formula, symmetry, system, method, remark, result
tetragonal Pd5SiAs, "P4/mmm, #123", -, PBEsol, -, compression modulus 187 GPa
Hg2SSe, P3m1, -, SCAN+rVV10, -, theoretical electronic band gap 0.00 eV
Sr4Zn2SbAsBi2, Cm, -, r2SCAN+D3(BJ)-ATM, -, E_form -0.96 eV atom⁻¹
anti-ThCr2Si2-type Gd2BiO2, -, "biaxially strained by +2% in the (001) plane, cell otherwise fixed", SCAN+rVV10, -, total magnetic moment per atom 2.81 μB/atom
HfAs2O6F2, P-3m1, -, SevenNet-0+D3(BJ) (machine-learned potential), -, E_form -2.07 eV atom⁻¹
tetragonal FePtCoNi5, "P4/mmm, #123", -, SevenNet-0 (machine-learned potential), -, E_form 0.02 eV atom⁻¹
tetragonal ordered W0.5Mo0.5Si2, "P4/mmm, #123", -, r2SCAN+SOC, -, N(E) within ~0.2 eV of EF 0.070 states/eV per atom
BaSr2CaSe3S, Pm, -, AM05, doubtful, conduction-band effective mass 0.40 mₑ
FeCo3Cu2, P2/m, -, PBEsol, -, total magnetic moment per atom 1.22 μB/atom
orthorhombic KLi2Bi, "Pmmn, #59", -, LDA, without LO-TO splitting, top zone-centre optical mode 387 cm-1
RaSnO3, Pm-3m, -, LDA, -, conduction-band effective mass 0.13 mₑ
orthorhombic ordered In0.8Ga0.2As0.8P0.2, "Imm2, #44", -, optB86b-vdW, -, theoretical electronic band gap 0.00 eV